With MACE-MPA-0 (machine-learned potential), we obtain for GdSeO₃Cl(010) surface [Pnma, #62] (10.5 Å film) a surface energy γ of 0.39 J m⁻². With r2SCAN meta-GGA, we obtain for TiGa₂F₈(010) surface [C2/m, #12] (3.4 Å film) a surface energy γ of 0.79 J m⁻². Calculations on Ta₃Nb₂VC₆(010) surface [C2/m, #12] (14.0 Å film) with DFT (PBEsol) yield a surface energy γ of 3.56 J m⁻². With PET-OMat-S (machine-learned potential), we obtain for TaWSi₄(110) surface [P4/mmm, #123] (11.4 Å film) a surface energy γ of 2.02 J m⁻². With DFT (PBEsol), we obtain for Fr₂PtH₂(100) surface [I4/mmm, #139] (4.4 Å film) a surface energy γ of 0.30 J m⁻². With r2SCAN+SOC, we obtain for InBiTe₂(11-20) surface [R3m, #160] (6.6 Å film) (remark: doubtful: it includes the strain energy of another functional's geometry) a surface energy γ of 0.28 J m⁻². Calculations on Zr₂TaGe₂(100) surface [P4/mbm, #127] (6.9 Å film) with MS-PBEl (remark: doubtful: it includes the strain energy of another functional's geometry) yield a surface energy γ of 2.41 J m⁻². With DFT (PBEsol), we obtain for SrLaIn(11-20) surface [P6₃/mmc, #194] (11.2 Å film) a surface energy γ of 0.83 J m⁻². Calculations on Ta₃GeSi₅(001) surface [C2, #5] (13.2 Å film) with SevenNet-l3i5 (machine-learned potential) yield a surface energy γ of 1.70 J m⁻². Calculations on the (101) facet of yttrium tetraboride (YB₄) [P4/mbm, #127] (6.9 Å film) with HSE12s (remark: doubtful: it includes the strain energy of another functional's geometry) yield a surface energy γ of 2.49 J m⁻². Calculations on BaPtBi₃(010) surface [Pmn2₁, #31] (19.6 Å film) with r2SCAN+D3(BJ) yield a surface energy γ of 0.46 J m⁻². Calculations on Zr₂Ta₃Ge₄(010) surface [P2₁/c, #14] (10.4 Å film) with HSE06 hybrid DFT (remark: doubtful: it includes the strain energy of another functional's geometry) yield a surface energy γ of 2.29 J m⁻². Calculations on SrNiSiN(100) surface [P4/nmm, #129] (3.7 Å film) with DFT (PBEsol) yield a surface energy γ of 1.29 J m⁻². With r2SCAN meta-GGA, we obtain for the (11-20) surface of InAlSbAs [P3m1] (17.3 Å film) a surface energy γ of 0.53 J m⁻². Calculations on HgZn₂SSe₂(010) surface [Imm2, #44] (8.1 Å film) with HISS (remark: doubtful: it includes the strain energy of another functional's geometry) yield a surface energy γ of 0.34 J m⁻². Calculations on RbNbS₃(010) surface [Cmc2₁, #36] (12.1 Å film) with DFT (PBEsol) yield a surface energy γ of 0.13 J m⁻².